Computed values

With DFT (r2SCAN), we obtain for Os3As4S2 (space group P2_1/c, monoclinic) a density of 10.16 g/cm^3, an energy relative to competing phases of 137 meV per atom, an energy of cohesion of 4.89 eV per atom and a density of states at the Fermi level of 0.23 per eV per atom. With r2SCAN+rVV10, we obtain for Tl3In(SO4)4F4 (space group P-1, triclinic) a density of 5.19 g/cm^3, an energy relative to competing phases of 2 meV per atom and an energy of cohesion of 4.08 eV per atom. With DFT (r2SCAN), we obtain for Ca3Pd2C12 (space group R-3m, rhombohedral) a density of 3.79 g/cm^3, an energy relative to competing phases of 31 meV per atom, an energy of cohesion of 6.40 eV per atom and a density of states at the Fermi level of 0.29 per eV per atom. Calculations on BaIr2In9 (space group P6/mmm, hexagonal) with DFT (r2SCAN) yield a density of 8.65 g/cm^3, an energy relative to competing phases of -14 meV per atom, an energy of cohesion of 3.55 eV per atom and a density of states at the Fermi level of 0.16 per eV per atom.